{"formula": "diamond-cubic Ge", "sg": "Fd-3m", "case": "In on Ge's site next to a vacancy of Ge, at the measured lattice, charge -2, spin 1/2, about C2h symmetry, nucleus: Ge with 4 Ge at 2.44 to 2.46 Å, 2.46 Å from the atom with the most spin, mean of 4 alike", "xc": "HSE06 hybrid DFT", "remark": "probably depends on the cell's size; sensitive to the k-mesh; rough, as it's sensitive to the k-mesh; the isotropic part lacks core polarization", "principal ⁷³Ge hyperfine value (smallest in size) [MHz]": 0.09, "principal ⁷³Ge hyperfine value (middle in size) [MHz]": -0.15, "principal ⁷³Ge hyperfine value (largest in size) [MHz]": -4.35}
{"formula": "zinc-blende SiGe", "case": "interstitial vanadium atom, an ordered alloy, charge +2, spin 3/2, about Td symmetry, nucleus: Ge with 4 Si at 2.40 to 2.46 Å and 1 V at 2.82 Å, 2.82 Å from the atom with the most spin, mean of 6 alike", "xc": "HSE06 hybrid DFT", "remark": "the isotropic part lacks core polarization", "principal ⁷³Ge hyperfine value (smallest in size) [MHz]": 0.66, "principal ⁷³Ge hyperfine value (middle in size) [MHz]": 1.50, "principal ⁷³Ge hyperfine value (largest in size) [MHz]": -2.69}
{"formula": "α-quartz GeO2", "sg": "P3121, No. 152", "case": "Hf incorporated on the Ge sublattice adjacent to a Ge monovacancy (Hf_Ge–V_Ge), charge -1, spin 1/2, about C1 symmetry, nucleus: Ge with 4 O at 1.73 to 1.85 Å, 2.73 Å from the atom with the most spin", "xc": "HSE06 hybrid DFT", "remark": "the isotropic part lacks core polarization", "principal ⁷³Ge hyperfine value (smallest in size) [MHz]": 8.96, "principal ⁷³Ge hyperfine value (middle in size) [MHz]": 9.30, "principal ⁷³Ge hyperfine value (largest in size) [MHz]": 9.89}